Compound  System  Functional  Remark  Result
aqueous cleavage of the In-O bond of In(OH)2(H2O)-OSi(OH)3 (a cluster model of a silicate of In) by acid hydrolysis with H3O⁺  3 further explicit waters, etchant at 1 mol/L, hydrolysis  r2SCAN-D4/SMD//B3LYP-D4  this method missed its lab check; the change with temperature is unreliable; the metal has fewer neighbors than in many solids, so may react far more easily than its film; the metal may hold too few waters; ωB97M-V's barriers on metals are below measured ones; forms with a further bridge, which can be much lower, were left out  log10 of the Eyring rate constant per bond (s⁻¹) at 80 °C and 1 M etchant 6.8; log10 of the Eyring rate constant per bond (s⁻¹) at 160 °C and 1 M etchant 7.8
Si–H bond cleavage in SiH2F-H by OH⁻ in aqueous solution  3 further explicit waters, etchant at 1 mol/L, associative path  ωB97M-V/C-PCM//B3LYP-D4  this method missed its lab check; the change with temperature is unreliable  log10 of the Eyring rate constant per bond (s⁻¹) at 80 °C and 1 M etchant 4.1
aqueous oxidation of the Si-H bond of Si(SiH3)(NH2)(OH)-H (a cluster model of silicon with nitrogen) by peracetic acid  3 further explicit waters, etchant at 1 mol/L, multistep oxidation  ωB97M-V/C-PCM//B3LYP-D4  this method missed its lab check; the change with temperature is unreliable; probably overstates the barrier, as another protonated group would leave first  log10 of the Eyring rate constant per bond (s⁻¹) at 80 °C and 1 M etchant 3.7
GeH(SiH3)F-H + HF2⁻ (aqueous Ge-H cleavage, SiGe cluster model)  3 further explicit waters, etchant at 1 mol/L, associative path  LC-ωPBE-D3(BJ)/SMD//B3LYP-D4  this method missed its lab check; the change with temperature is unreliable; ωB97M-V's barriers for Ge and SiGe are far above those from measured etch rates  log10 of the Eyring rate constant per bond (s⁻¹) at 80 °C and 1 M etchant -7.2
the aqueous cleavage of the In-O bond of In(OH)2(H2O)-OIn(OH)2(H2O) (a cluster model of In2O3) by acetic acid  3 further explicit waters, etchant at 1 mol/L, a path on which the metal first binds the new group  r2SCAN-D4/SMD//B3LYP-D4  this method missed its lab check; the change with temperature is unreliable; the metal has fewer neighbors than in many solids, so may react far more easily than its film; the metal may hold too few waters; ωB97M-V's barriers on metals are below measured ones; forms with a further bridge, which can be much lower, were left out  log10 of the Eyring rate constant per bond (s⁻¹) at 80 °C and 1 M etchant 6.2
aqueous cleavage of the Sn-O bond of Sn(OH)3-OIn(OH)2(H2O) (a cluster model of an oxide of In, Ga, Zn or Sn, such as IGZO or ITO) by F⁻  3 further explicit waters, etchant at 1 mol/L, a path on which the metal first binds the new group  r2SCAN-D4/SMD//B3LYP-D4  this method missed its lab check; the change with temperature is unreliable; the metal has fewer neighbors than in many solids, so may react far more easily than its film; the metal may hold too few waters; ωB97M-V's barriers on metals are below measured ones; forms with a further bridge, which can be much lower, were left out  log10 of the Eyring rate constant per bond (s⁻¹) at 80 °C and 1 M etchant 6.4
aqueous cleavage of the Si-O bond of Si(CH2Cl)(OH)2-OSiH3 (a cluster model of a low-k film or a silane's monolayer) by water (helped by H3PO4)  3 further explicit waters, etchant at 1 mol/L, associative path  LC-ωPBE-D3(BJ)/SMD//B3LYP-D4  this method missed its lab check; the change with temperature is unreliable  log10 of the Eyring rate constant per bond (s⁻¹) at 80 °C and 1 M etchant -2.2; log10 of the Eyring rate constant per bond (s⁻¹) at 160 °C and 1 M etchant -1.6
wet-etch step in which aqueous F⁻ breaks the Y-O bond of the Y2O3 cluster model YCl2(H2O)-OY(OH)2(H2O)  3 further explicit waters, etchant at 1 mol/L, a path on which the metal first binds the new group  ωB97M-V/C-PCM//B3LYP-D4  this method missed its lab check; the change with temperature is unreliable; the metal has fewer neighbors than in many solids, so may react far more easily than its film; the metal may hold too few waters; ωB97M-V's barriers on metals are below measured ones; forms with a further bridge, which can be much lower, were left out  log10 of the Eyring rate constant per bond (s⁻¹) at 80 °C and 1 M etchant 2.4